[r2SCAN meta-GGA] Ag3SiTe4 (Pmn21): formation enthalpy = -0.09 eV/atom
[DFT-LDA] Mn7Ni (Im-3m) (remark: doubtful: it includes the strain energy of another functional's geometry): formation enthalpy = 0.14 eV/atom
[HSE06 hybrid DFT] Ba3GeO4 (P4/mmm): formation enthalpy = -2.01 eV/atom
[PET-OMat-S (machine-learned potential)] CaCuZnGe2 (I-4m2): formation enthalpy = -0.37 eV/atom